According to r2SCAN, GaAl3As4 [I-43m] (elements: As and Ga) has an energy of the cheapest swap of As and Ga of 2.78 eV.